We ran HISS on normal In-O bond near the interface of a-SiO2 on a-InGaZnO4 (1.8 Å into the amorphous InGaZnO4 from interface 1, total charge 0, reaction: In-O + H2 → In-H + H-O) (remark: one path at one site in one model; not checked against measurements) and found that its forward barrier is 0.38 eV, its reverse barrier is 0.17 eV and its reaction energy (final less initial state) is 0.21 eV. We ran RPBE on a Si dangling bond (backed by three Si, a model of the Pb1 centre) near the interface of SiO2 on Si(001) (0.6 Å into the Si from interface 2, total charge 0, reaction: Si-H + HF → Si-F + H2) (remark: one path at one site in one model; not checked against measurements) and found that its forward barrier is 1.39 eV. When a C dangling bond (backed by three C, a C on a Si site of the top layer) near the interface of SiO2 on the polar faces of 4H-SiC (model 4) (0.9 Å into the 4H-SiC from interface 1, the Si face, (0001), of 4H-SiC against SiO2, total charge 0, reaction: C• + H2 → C-H + H) is calculated with LC-ωPBE (remark: one path at one site in one model; the same calculation in HSE06 missed its lab check), the forward barrier is 0.60 eV, the reverse barrier is 0.33 eV and the reaction energy (final less initial state) is 0.27 eV.